DFT results

monoclinic TmDyNa2Se4 in P2/m, #10 was studied in r2SCAN+rVV10, where its formation energy equals -1.99 eV atom⁻¹.
Within r2SCAN meta-GGA, orthorhombic VCo3Se2S2 in Cmm2, #35 is found to have a formation energy of -0.58 eV atom⁻¹.
tetragonal Rh4Lu5Ge10 in P4/mbm, #127 was studied in r2SCAN meta-GGA, where its formation energy equals -0.79 eV atom⁻¹.
C3H7MgNO7 in P212121 was studied in r2SCAN+rVV10, where its formation energy equals -1.05 eV atom⁻¹.
Within r2SCAN+U, monoclinic PuPtCd2O6 in C2/m, #12 is found to have a formation energy of -1.70 eV atom⁻¹.
Within r2SCAN meta-GGA, Y2MnSi2 in C2/m is found to have a formation energy of -0.78 eV atom⁻¹.
Within r2SCAN meta-GGA, monoclinic Mg2Ge3O8 in C2/m, #12 is found to have a formation energy of -2.19 eV atom⁻¹.
rhombohedral Fe3Ti2As2 in R3m, #160 was studied in r2SCAN meta-GGA, where its formation energy equals -0.38 eV atom⁻¹.
monoclinic Au4Pd2Hf in C2/m, #12 was studied in r2SCAN meta-GGA, where its formation energy equals -0.38 eV atom⁻¹.
Within r2SCAN meta-GGA, LiY(CN2)2 in Pbcn is found to have a formation energy of -0.87 eV atom⁻¹.
monoclinic PuCuNaTeSe2 in P21/m, #11 was studied in r2SCAN+rVV10, where its formation energy equals -1.15 eV atom⁻¹.
rhombohedral Pd4Ti3 in R-3, #148 was studied in r2SCAN meta-GGA, where its formation energy equals -0.56 eV atom⁻¹.